First-principles data

1. Ca2OsO6 [#136]: r²SCAN electric field gradient (EFG) Vzz at osmium nuclei -5.34 ×10²¹ V/m², (Vxx − Vyy)/Vzz at the Os site 0.50